First-principles data

We ran r²SCAN on HSE06 geometries on the F–Al complex (F_O–Al_Sn) in rutile tin dioxide (charge +1, spin 1/2, about Cs symmetry, nucleus: O with 1 Al at 1.93 Å and 2 Sn at 2.09 to 2.11 Å, 2.66 Å from the atom with the most spin, mean of 2 alike) and found that its ¹⁷O quadrupole coupling constant is 4.97 MHz and its spin-up minus spin-down electron count in the atom's Voronoi cell is 0.082 electrons.
When an O atom (neighbours Ga at 1.81 Å (which has 4 O), Ga at 1.87 Å (4 O), Ga at 1.99 Å (5 O); 3.29 Å from the defect) at an O vacancy holding one H (charge +1; as H on metal; the missing O was bonded to 2 In and 1 Ga; nearest metals In at 1.9 Å, In at 2.1 Å, Ga at 2.7 Å, Ga at 3.1 Å and Ga at 3.4 Å) in amorphous mixed oxide of indium, gallium and zinc in the atomic proportions 3:2:1 is calculated with LAK ΔSCF on r²SCAN geometries (remark: not checked against measurements; a learned potential made the glass; without the cell's charged background, about 0.2 eV higher per unit of positive charge), the E_B(O 1s) − ⟨E_B(O 1s, defect-free film)⟩ is 0.42 eV.
We ran r²SCAN on an O atom (bonded to 1 Ga and 2 Zn; 2.92 Å from the defect) at interstitial H (charge -1; as H on metal; nearest metals Zn at 1.6 Å, Zn at 1.7 Å, Zn at 2.8 Å, Zn at 2.8 Å and Ga at 2.9 Å) in amorphous mixed oxide of indium, gallium and zinc in the atomic proportions 1:3:6 (remark: not checked against measurements; a learned potential made the glass; usually not the lowest form at this charge; includes a lasting rearrangement of the glass; without the cell's charged background, about 0.2 eV higher per unit of positive charge; with the core hole its sign may differ) and found that its initial-state chemical shift of the O 1s binding energy from its mean in the defect-free film is -0.30 eV and its change in the atom's initial-state O 1s binding energy on introducing the defect is -0.36 eV.
When NbAl3 (niobium trialuminide) [#139] (D022 structure, under a constant hydrostatic tension of 2 GPa, in tension along [100], other stresses relaxed, stress and strain counted from the hydrostatic state) is calculated with RPBE, the true stress in tension at 13.8% strain is 19.4 GPa.
When the gas-phase dissociation BMe2(OCH2CF3) → BMe2 + OCH2CF3 is calculated with CCSD(T)//ωB97X-D3(BJ) (remark: not checked against measurements), the 0 K bond dissociation energy is 5.99 eV.
When a surface Co atom (bonded to 9 Co, and to F of the adsorbate; 0.1 Å above the adsorbate-free surface's top heavy atom; one of 3 alike) beside reacted CF2 (split into CF (on Co) and F (on Co)) on bare Co(0001) surface (coverage 1.19 per nm²) is calculated with PBEsol ΔSCF on r²SCAN+rVV10 geometries (remark: its lab check passed, but had no case like this; other products may be lower; about the mean of a spin-split line), the Co 2p3/2 BE shift from the substrate signal is -0.18 eV.
When an ordered monolayer of the thiol C7H8S (R-SH → RS* + ½ H2, R = benzyl) on bare Al(111) is calculated with BEEF-vdW on rev-vdW-DF2 geometries (remark: this kind of calculation missed its lab check), the SAM packing density with the lowest energy per adsorbate (3.63 vs 4.15 vs 4.84) is 3.63 molecules/nm².
We ran rev-vdW-DF2//r²SCAN+rVV10 on the reaction H2O(g) → O(surface) + H2(g) on Ge(100)-(2×1):H (one H per dimer atom) with 18.8 O per nm² adsorbed (1.28 nm² cell) (remark: r2SCAN+rVV10 missed its lab check on metals; a rebuilt layer, which a real surface needn't reach) and found that its mean energy change of the reaction on going from zero to this coverage is -0.15 eV.
We ran RPBE//rev-vdW-DF2 on the reaction 3 Zn(C2H5)2(g) + MoOCl3(g) → Mo(s) + 3 Zn(C2H5)Cl(g) + 5/2 C2H4(g) + CO(g) + 5/2 H2(g) (remark: this method missed its lab check, putting depositions too far uphill) and found that its ΔE_rxn (electronic) is 1.54 eV, its reaction free energy at 200 °C with each gas at 1 bar is -2.12 eV, its reaction free energy at 300 °C with each gas at 1 bar is -2.75 eV and its reaction free energy at 400 °C with each gas at 1 bar is -3.38 eV.
We ran r²SCAN on HSE06 geometries on the Cu–C complex (Cu_i–C_O) in monoclinic hafnium oxide [#14] (charge 0, spin 1/2, on the O site with 4 Hf at a mean 2.20 Å, about C1 symmetry) and found that its spin population summed over all C atoms is 0.60 electrons, its spin population summed over all Cu atoms is 0.12 electrons, its spin population summed over all Hf atoms is 0.10 electrons and its spin population summed over all O atoms is 0.18 electrons.
We ran ωB97M-V//ωB97X-D3(BJ) on the gas-phase reaction Ru(C2H5)Cp(CO)2 + C6H5OH → Ru(OC6H5)Cp(CO)2 + C2H6 (second reactant: a molecular model of a phenolic hydroxyl; surface modeled: an oxidised carbon mask, or a resist) (remark: not checked against measurements) and found that its singlet TS enthalpy at 298 K with respect to the isolated reactants (step 1 of 2) is 133.6 kJ/mol.
When the reaction O-AlEt2* + H2 → O-AlHEt* + C2H6 (co-reactant's ligand exchange; following O-H* + AlEt3 → O-AlEt2* + C2H6; the grafted Al is bonded to one O and one OH of the surface) on low-cristobalite SiO2(101) carrying 4.9 single (Q³) SiOH groups per 100 Å² (1.63 nm² cell) is calculated with r²SCAN+rVV10, the TS bond length of the new H-C bond is 1.48 Å, the TS bond length of the new Al-H bond is 1.77 Å, the H-H distance at the transition state (a bond that the reaction breaks) is 1.06 Å, the saddle-point distance R(Al···C) of the bond broken in the reaction is 2.10 Å and the lower bound on the magnitude of the TS imaginary frequency is 1231 cm-1.
We ran PBEsol on migration of the Nb_Ti–v_Ti pair in α-titanium [#194] (path: the lowest for long-range travel within one plane) and found that its migration energy barrier is 0.38 eV.
We ran r²SCAN-D4/SMD//B3LYP-D4 on the Ge-Ge bond oxidation of GeH(OH)2-GeH3 (germanium cluster model) by H2O2 with HCl in aqueous solution (3 further explicit waters, etchant at 1 mol/L, its parts already together, multistep oxidation) (remark: this method missed its lab check; the change with temperature is unreliable; B3LYP-D4 and ωB97M-V disagree, so the saddle may be misplaced; ωB97M-V's barriers for Ge and SiGe are far above those from measured etch rates) and found that its log10 of the Eyring rate constant per bond (s⁻¹) at 80 °C and 1 M preassociated etchant is 0.5.
When a Pd interstitial defect (Pd_i) in cubic lanthanum oxide is calculated with HSE06 (remark: a lower state may be missing; less sure for a partly filled d or f shell; r2SCAN misplaces the host's 4f levels; a charge may not be stable; the host's gap may be too narrow; this method missed its lab check), the transition level ε(+2/+1) measured from the VBM is 2.08 eV, the transition level ε(+2/+1) measured down from the CBM is 2.86 eV, the transition level ε(+1/0) measured from the VBM is 2.10 eV and the transition level ε(+1/0) measured down from the CBM is 2.85 eV.
When 4H-SiC:Sb (P63mc, 0.781% of C sites, [Sb] = 3.8×10²⁰ cm⁻³) (periodic array of neutral dopants, site beside 4 Si (hexagonal), at the undoped r2SCAN lattice, site symmetry 3m, no spin-orbit coupling) is calculated with TASK on r²SCAN geometries (remark: the same calculation in HSE06 missed its lab check; another form is close in energy, and other methods may prefer it), the rigid-band conductivity effective mass of the pure host at the same free-electron density is 0.391 m0 and the ħω_p (unscreened, undoped host in the RBA, equal electron density) is 1.15 eV.
We ran optB88-vdW//rev-vdW-DF2 on fluorine-assisted abstraction SiH4* + F* → SiH3* + HF* on Ir(211) precovered with 12.8 F per nm² (1.09 nm² cell) (remark: the same calculation in rev-vdW-DF2 missed its lab check on clean surfaces' barriers; the layer rearranges into a higher form than its reference, and a lower one may exist; an adsorbed state may be short-lived; a pose with a barely broken bond is lower; the products may have a lower form, or attract) and found that its reverse E_a relative to isolated adsorbed products is 1.80 eV.
When the reactant complex of the gas-phase protolysis AlH(CH3)2 + CH3C(O)OH → Al(CH3C(O)O)(CH3)2 + H2 (singlet) is calculated with ωB97X-D3(BJ), the entropy relative to the separated reactants at 298 K and 1 bar is -176.1 J/(mol K) and the Hirshfeld partial charge summed over the first reactant's atoms is -0.17 e.
We ran r²SCAN+rVV10 on Zr(NEtMe)4 adsorbed on bare C54-TiSi2(001) (coverage 0.64 per nm², intact) (remark: the thin slab distorts; the surface is metastable, as it has a lower form) and found that its distortion energy of the surface on adsorption is 0.67 eV and its adsorbate deformation energy is 3.30 eV.
When an O atom (neighbours Ga at 1.80 Å (which has 4 O), In at 2.03 Å (5 O)) in amorphous mixed oxide of indium, gallium and zinc in the atomic proportions 1:4:1 (defect-free, quenched sample 2, 1 eV broadening, energy scale calibrated to ZnO's measured peak) is calculated with r²SCAN with half a core hole (remark: such values missed their lab check; a learned potential made the glass), the oxygen K-edge XAS onset (0.25 Mb cross-section threshold) is 531.32 eV, the intensity-weighted mean energy of the O K-edge absorption (528–548 eV) is 538.54 eV, the E_peak (O K-edge XAS, peak 1 of 3) is 533.9 eV, the O K-edge NEXAFS peak energy (2nd peak out of 3) is 536.2 eV and the energy of the 3rd of 3 peaks in the O K-edge XAS spectrum is 538.8 eV.
We ran r²SCAN-D4//ωB97X-D3(BJ) on the reactant complex of the gas-phase protolysis Ga(C2H5)2(OH) + H2O → Ga(C2H5)(OH)2 + C2H6 (singlet) (remark: not checked against measurements) and found that its enthalpy relative to the separated reactants at 298 K is -55.4 kJ/mol.
When intergranular diffusion of Si in fcc Rh along the (321)[-111] symmetric tilt CSL boundary (Σ7) is calculated with PBEsol (remark: the same calculation in r2SCAN missed its lab check; may depend on the cell's width), the activation energy in the easiest direction minus the bulk value is -0.99 eV and the segregation-corrected activation energy difference, Q_gb + E_seg − Q_bulk (easiest direction) is -1.88 eV.
When the vacancy–Na complex (v_Mg–Na_Mg) in MgO (magnesium oxide) (charge 0, spin 3/2, about Cs symmetry, nucleus: Mg with 6 O at 2.00 to 2.22 Å, 4.7 Å from the atom with the most spin) is calculated with PBEsol on HSE06 geometries (remark: the isotropic part lacks core polarization), the isotropic HFCC of magnesium-25 is 0.89 MHz and the axial component b of the ²⁵Mg hyperfine tensor (A_∥ = A_iso + 2b) is -0.17 MHz.
We ran LDA on rutile-type TiO2 with 2 substitutional Y on the Ti sublattice and 1 vacancy on the O sublattice per 8-formula-unit cell (lowest arrangement found, (101) film clamped to the lattice of RuO2, space group P1, the ideal rutile cell's axes) (remark: not checked against measurements; the rutile cell is partly reconstructed; the film keeps a shear from its dopants' order) and found that its cell length a is 4.596 Å, its b lattice parameter is 4.438 Å and its lattice constant c is 3.182 Å.
When an In atom (bonded to 5 O; to 4 O without the defect; 2.83 Å from the defect) at interstitial H (charge -1; as a hydroxyl; nearest metals In at 2.6 Å, In at 2.8 Å, In at 2.8 Å, In at 2.8 Å and In at 3.2 Å) in amorphous In-Zn oxide (In:Zn = 2:1) is calculated with r²SCAN (remark: such values missed their lab check, which had only other elements; a learned potential made the glass; it may ionize in a larger cell; metals trap two of the electrons, and in HSE06 such forms are almost never as stable as charge +1; includes a lasting rearrangement of the glass), the C_Q(¹¹⁵In) is -240 MHz and the EFG asymmetry parameter η is 0.87.
We ran PBEsol on r²SCAN geometries on an extra Ir atom in amorphous SiO2 with one OH group to six Si (charge +1, Fermi level at mid-gap, mean over cells' lowest sites) (remark: not checked against measurements; the glass is a bond-switching model; the glass settled further in some cells) and found that its solution energy referenced to bulk Ir is 5.08 eV and its E_sol vs. isolated Ir atom is -3.29 eV.
We ran r²SCAN+rVV10 on CO adsorbed on GaN(10-10), with one F on each top Ga and one H on each top N (coverage 1.01 per nm², intact) and found that its distortion energy of the surface on adsorption is 0.01 eV, its adsorbate deformation energy is 0.00 eV, its interaction term of the adsorption energy, with adsorbate and surface in their deformed geometries is -0.30 eV, its ΔE_c,nl on adsorption (nonlocal dispersion term) is -0.10 eV, its ΔZPE of adsorption is 0.03 eV and its highest harmonic ν̃ of the adsorbate is 2219 cm-1.
When wz-ZnO with Al and compensating vacancies on 4.17% and 2.08% of the cation lattice sites, respectively (stress-free, one quasi-random Zn45Al2O48 cell, lowest unconstrained path found for polarization reversal in 48 formula units) is calculated with LDA (remark: not checked against measurements), the transition-state energy for polarization switching, relative to the initial polar state is 52.9 meV per formula unit.
When an Au-on-In substitution (Au_In) in bixbyite indium oxide (charge +1, spin 1/2, on the In site with 6 O at a mean 2.18 Å, about Ci symmetry, nucleus: In with 6 O at 2.13 to 2.23 Å, 3.87 Å from the atom with the most spin, mean of 2 alike) is calculated with HSE06 (remark: this charge is never the stable one; rough, as it's sensitive to the k-mesh; the isotropic part lacks core polarization), the ¹¹⁵In hyperfine A-tensor eigenvalue with the smallest absolute value is -24.1 MHz, the intermediate-magnitude principal value of the ¹¹⁵In hyperfine tensor is -31.5 MHz and the A(¹¹⁵In) principal value (largest in magnitude) is -32.1 MHz.
When C on Al's site next to Y on Al's site in α-Al2O3 [R-3c] (charge -1, atom: O with 1 C at 1.47 Å, 2 Al at 1.91 to 2.10 Å and 1 Y at 2.24 Å, 1.5 Å from the defect) is calculated with PBEsol ΔSCF on r²SCAN geometries (remark: such values missed their lab check), the O 1s core-level shift relative to the perfect crystal is 0.57 eV.
When Mg on B's site next to Mg on B's site in BN [F-43m] (charge -1, spin 1/2, about C2v symmetry, nucleus: Mg with 4 N at 1.82 to 1.86 Å, part of the defect, 1.86 Å from the atom with the most spin, mean of 2 alike) is calculated with DD-PBE0 on HSE06 geometries (remark: the isotropic part lacks core polarization), the isotropic HFCC of magnesium-25 is 5.82 MHz and the axial component b of the ²⁵Mg hyperfine tensor (A_∥ = A_iso + 2b) is -2.07 MHz.
We ran PBE0-D3(BJ)//ωB97X-D3(BJ) on the gas-phase ligand exchange between Al(N(CH3)2)3 and Si2H6 yielding Al(N(CH3)2)2(SiH3) and SiH3N(CH3)2 (remark: not checked against measurements) and found that its ΔH‡(298 K) relative to separated reactants on the singlet surface is 36.4 kJ/mol.